DFT results

1. YZrNi2 (P21/m): DFT (r2SCAN) bulk modulus K 106 GPa
2. trigonal AlSiTe3 (#162), neutral vacant Te site (Va_{Te}), under tellurium-rich conditions: DFT (r2SCAN) formation enthalpy 1.7 eV
3. LaRhGe3 (I4mm), (112) surface: DFT-PBEsol surface energy γ 1.1 J m⁻²
4. Pd7Au5 (P-4m2), (001) surface: DFT (r2SCAN) surface energy γ 1.5 J m⁻²